First-principles data

According to BLYP, GaAlO3 (space group R32, no. 155) (R32-type order, 75% pairs of dissimilar atoms) (remark: doubtful: it includes the strain energy of another functional's geometry) has a ΔE relative to the R3c configuration of 11.36 meV per atom.